am-InGaZnO4, O atom (neighbours Zn at 1.93 Å (which has 4 O), In at 2.06 Å (6 O), In at 2.12 Å (5 O)), defect-free, melt-quenched sample 2, broadened by 1 eV, energy scale aligned to the experimental peak of ZnO by r2SCAN with half a core hole (remark: such values missed their lab check; a learned potential made the glass) -> oxygen K-edge photoabsorption onset (defined by σ reaching 0.25 Mb) 531.08 eV, E_centroid (O K-edge XAS, 528–548 eV) 538.46 eV, O K-edge XAS peak position (1st of 3 peaks) 533.9 eV, O K-edge XAS peak position (peak 2 of 3) 537.9 eV, energy of the 3rd of 3 absorption maxima at the oxygen K edge 546.3 eV